DFT results

In2O3 (Ia-3) with Se on 1.04% of the O sites (4.8×10²⁰ cm⁻³) (periodic array of neutral dopants, at the undoped r2SCAN lattice, no spin-orbit coupling) was studied in TASK on r2SCAN geometries (remark: not checked against measurements), where its calculated Ē(Se p, gap) − EV equals 0.49 eV, its calculated bottom of the Se p in-gap level, above E_VBM equals 0.19 eV, its calculated top of the selenium p in-gap level with respect to the valence-band top equals 0.75 eV, its degree of filling of the selenium p level in the forbidden gap equals 100 % and its Se p gap level, fraction on Se equals 27 %.